According to RPBE//rev-vdW-DF2, the reaction Ru(cymene)(tmm)* → Ru(CH2C(CH)CH2)(cymene)* + H* on Ru(0001) precovered with 3.8 NH per nm² (1.59 nm² cell, cymene: p-cymene, tmm: trimethylenemethane) (remark: the reactant is unbound in this method, so this means little; the top lies below the separated reactants or products) has a barrier height from the adsorbed reactant to the transition state of -0.30 eV.
According to HSE06-D3(BJ)//r²SCAN+rVV10, the etch step Cl2(g) → Cl (on 1 O) + Cl (on 1 Zn) (Cl2 breaking its Cl-Cl bond) on bare surface of noncrystalline InGaZnO4 (1.16 nm² cell) (remark: not checked against measurements; one patch of a glass that a learned potential made; the molecule's bond ends only stretched, and its full parting wasn't followed) has a ΔE_rxn from isolated reactants to product of -1.09 eV.
According to DD-PBE0 on HSE06 geometries, a vacancy of O next to a vacancy of O in rutile GeO2 [P42/mnm] (charge +1, spin 1/2, about C2h symmetry, nucleus: Ge with 4 O at 1.86 to 1.97 Å, with the most spin, mean of 2 alike) has a ⁷³Ge NQCC (eQV_zz/h) of 57.7 MHz and a local spin population from Voronoi analysis of 0.266 electrons.
According to r2SCAN, the near-interfacial P_Si defect with H incorporated in SiO2-on-Si(001) (7.8 Å into the Si from interface 1) (remark: one site in one model; shallow levels aren't counted; the passivant doesn't stay bonded at the defect) has a stable defect charge at E_F − E_V = 0, with E_V that of Si of 2 e and a stable charge state with the Fermi level at the conduction band minimum of Si of 0.00 e.
At the r²SCAN on r²SCAN+rVV10 geometries level, intact adsorbed TiCl4 on AlN(10-10) with 1 ML of NH2 on Al and 1 ML of H on N (1 ML = one per top-layer atom of that element) (coverage 1.08 per nm²) shows an adsorption-induced vacuum level shift ΔE_vac (relative to the surface without adsorbate) of 2.02 eV.
At the r²SCAN+rVV10 level, an Al atom (in C2H6Al; bonded to 2 C, and to 2 O and 2 Mg of the surface) of the adsorbed product of the step AlMe3 → AlMe2* + Me* on bare (100) face of MgO (coverage 0.71 per nm²) (remark: the product may have lower forms) shows a length of the Al–C bond of 1.96 Å, a shortest adsorbate–surface Al–O distance of 1.88 Å, a largest Al(adsorbate)–O(surface) bond distance of 1.92 Å, a shortest adsorbate–surface Al–Mg distance of 2.49 Å, a largest Al(adsorbate)–Mg(surface) bond distance of 2.50 Å and a height along the surface normal, measured from the adsorbate-free slab's topmost heavy atom of 1.7 Å.
According to transition-state theory with Eckart tunneling on r²SCAN-D4//ωB97X-D3(BJ), the gas-phase ligand exchange WOF4 + (CH3)3CNH2 → WO((CH3)3CNH)F3 + HF (remark: the same calculation in ωB97M-V missed its lab check on rates) has a log₁₀ of the rate coefficient in cm³ molecule⁻¹ s⁻¹ at 100 °C in the high-pressure limit of -18.3, a log₁₀ of the rate coefficient in cm³ molecule⁻¹ s⁻¹ at 200 °C in the high-pressure limit of -17.5, a log₁₀ of the rate coefficient in cm³ molecule⁻¹ s⁻¹ at 300 °C in the high-pressure limit of -16.9 and a log₁₀ of the rate coefficient in cm³ molecule⁻¹ s⁻¹ at 400 °C in the high-pressure limit of -16.4.
According to HSE06, the F_O–V_O center in alpha-Al2O3 (net spin 0 μB at charge +3 and 1 μB at charge +2, in a metastable form at charge +2) (remark: the pair isn't bound at some charges) has an ε(+3/+2) − E_v of 3.71 eV and an E_c − ε(+3/+2) of 4.40 eV.